- CH3N adsorbed on the Co/Si-terminated CoSi(100) surface: rev-vdW-DF2 (remark: this method missed its lab check) ΔE_f (vs. CH4(g), NH3(g), H2(g)) 0.59 eV
- substrate-free ZrO2 film with a thickness of 5 cation layers, cut parallel to the (111) plane of the polar Pca21 crystal, polar axis c, with 1 × (O added as a peroxide) on each face per 46 Å² cell: r2SCAN+rVV10 (remark: not checked against measurements; it may have no barrier to the lower form; only metastable) average Bader charge on the cations of cation plane 1, counting from the surface with positive polarization charge 2.66 e, average Bader charge on the cations of cation plane 2, counting from the surface with positive polarization charge 2.68 e, average Bader charge on the cations of cation plane 3, counting from the surface with positive polarization charge 2.68 e, average Bader charge on the cations of cation plane 4, counting from the surface with positive polarization charge 2.68 e, average Bader charge on the cations of cation plane 5, counting from the surface with positive polarization charge 2.66 e